First-principles data

Formula & Symmetry & Case & observed & Theory & Result \\
\hline
KI & Pm-3m & +0.8% biaxial strain in the (110) plane & unstrained KI (rock salt, Fm-3m): electron mass 0.54 m_e (polaron mass) & LDA & electron effective mass m* 0.27 m_e \\
Li$_{2}$ZnTiH$_{8}$ & P$\bar{1}$, triclinic & -1.5% [001] uniaxial strain & - & PBE & calculated band gap 1.28 eV \\
wurtzite zinc monosulfide & - & biaxial ε$_{∥}$ = -1.6%, (0001) plane & - & PBEsol & ΔE vs. the undeformed cell 5.261 meV per atom; average of the two in-plane principal stresses (tension taken as positive) -2.636 GPa \\
Ga4AlBN6 & P3m1 & - & - & PBEsol & hole effective mass (harmonic mean over directions) 0.601 m_e \\